r2SCAN meta-GGA run on Hf2Si3C5 (space group No. 119) finished: lattice constant a = 3.242 Å, unit-cell edge length c = 23.62 Å, calculated density = 6.705 g/cm³, nearest-neighbor distance averaged over all atoms = 1.982 Å
rVV10 run on C18H4F4N4S4 (space group P-1), at 4.5 GPa (remark: doubtful: the cell isn't fully relaxed) finished: effective mass of electrons = 1.44 m0
BEEF-vdW run on PbIn2O4 (space group No. 227) finished: volume per atom = 16.0 A^3/atom
SCAN+rVV10 run on Sn3SiO (space group Cmcm) finished: density of states within about 0.2 eV of the Fermi energy = 0.332 states/eV per atom
MACE-MPA-0 (machine-learned potential) run on ordered Cs0.5K1.5S (space group No. 69) finished: volume per atom = 38.0 A^3/atom
TM run on CrWN2 (space group Cm), -0.75% biaxial strain in the (001) plane finished: density of states within about 0.4 eV of the Fermi energy = 0.424 states/eV per atom, maximum site-projected spin moment = 2.317 μ_B
GGA-PBEsol run on TaMn2Ga (space group No. 123), +1.2% (001) biaxial strain finished: computed VBM–CBM gap = 0.00 eV
MACE-MPA-0 (machine-learned potential) run on FeRh2Al4 (space group No. 139) finished: GH = 88.04 GPa, Hill Young's modulus EH = 222.0 GPa, c11 = 250.5 GPa, c12 = 118.1 GPa, c13 = 96.39 GPa, c33 = 270.4 GPa
GGA-PBEsol run on Mn3Pd3Pt2Ni2 (space group P4mm) finished: volume per atom = 13.5 A^3/atom
AM05 run on Ag4Ge2S4TeSe (space group Cm), -1% biaxial strain in the (001) plane finished: harmonic mean of the directional hole effective masses = 0.770 m0
HSE06 hybrid DFT run on chalcopyrite CuAlS2, +2% (110) biaxial strain finished: threshold energy for strong absorption (10 per micrometer) = 4.083 eV, optical reflectance for 589 nm light = 17.78 %, index of refraction at 589 nm = 2.458, optical constant k at λ = 589 nm = 0.000, index of refraction at 193 nm = 2.355, optical constant k at λ = 193 nm = 0.934 [observed: unstrained CuAlS2 (chalcopyrite, I-42d): refractive index = 2.4]
SevenNet-l3i5 (machine-learned potential) run on VNiSi (space group No. 194) finished: softest optical mode frequency at q = 0 (negative if unstable) = 151.1 cm^-1
rev-vdW-DF2 run on ordered Ge0.5Sn0.5Te0.25S0.25Se0.5 (space group No. 8) finished: volume per atom = 26.0 A^3/atom
r2SCAN meta-GGA run on Mg2PdAl (space group P4/mmm) finished: volume per atom = 16.8 A^3/atom
MS-PBEl run on Zr6CrAs2 (space group No. 189), external pressure of 10 GPa finished: density of states within about 0.2 eV of the Fermi energy = 0.733 states/eV per atom
BLYP run on HgZn3Se4 (space group P-4m2) finished: incompressibility = 55 GPa